Computed values

[r2SCAN] ZrNbCN (R3m): theoretical band gap = 0.00 eV